Simulation summary

Task: estimate the SevenNet-0+D3(BJ) (machine-learned potential) result for F<sub>2</sub>HfO<sub>6</sub>P<sub>2</sub> [P-3m1, trigonal].
Answer: volume 13.4 Å³/atom

Q: What does PET-OMat-S (machine-learned potential) give for Hf4Pt4Zn3Cd [P-1]?
A: The volume is 17.8 Å³/atom.

Q: What does r²SCANh give for a Zn-on-In substitution (site 1 of 8) in As<sub>3</sub>In<sub>8</sub>P<sub>2</sub>Sb<sub>3</sub> [Cm, monoclinic] (on 1 of 24 sublattice sites) (remark: doubtful)?
A: The net spin moment of the cell is 0.500 μB and the largest spin moment on one atom is 0.051 μB.

Task: estimate the PBEsol result for the (110) surface of CuHfInPt [F-43m, cubic] (6.8 Å thick).
Answer: calculated band gap 0.00 eV

Q: What does PBEsol give for the (001) surface of FeCo6Ni5 [Immm] (15.5 Å film)?
A: The calculated band gap is 0.00 eV.

Q: What does r²SCAN+rVV10 give for the neutral Hg self-interstitial in F<sub>6</sub>HgRh [R-3, rhombohedral] (32-site supercell, all Δμ = 0 relative to the elemental phases)?
A: The formation energy is -1.05 eV.

Q: What does HSE06 give for a neutral Cs-site vacancy in double perovskite cesium sodium yttrium chloride (30-site supercell)?
A: The calculated widest gap near the Fermi level is 6.389 eV, the calculated gap between filled and empty levels is 0.000 eV and the largest spin moment on one atom is 0.087 μB.

Task: estimate the PET-OMAD-S (machine-learned potential) result for the (11-20) surface of Au2Sb [P63/mmc] (6.2 Å film).
Answer: surface energy 0.88 J/m2

Q: What does r²SCAN give for the (11-20) surface of GeIr<sub>2</sub>Mg<sub>4</sub>Si [P-6m2, hexagonal] (10.5 Å thick)?
A: The surface energy is 1.39 J/m2.

Task: estimate the optB88-vdW result for an Ag-on-Ti substitution in gamma titanium aluminide (on 1 of 16 sublattice sites).
Answer: density of states within about 0.4 eV of the Fermi level 0.856 states/eV per atom

Task: estimate the revTPSS result for a Nb-on-Ta substitution in L10 IrTa (with 25% niobium).
Answer: density of states within about 0.4 eV of the Fermi level 0.758 states/eV per atom

Q: What does SCAN+rVV10 give for CoW<sub>2</sub> [I4/mcm, tetragonal] (remark: doubtful: it includes the strain energy of another functional's geometry)?
A: The formation energy is 0.08 eV/atom.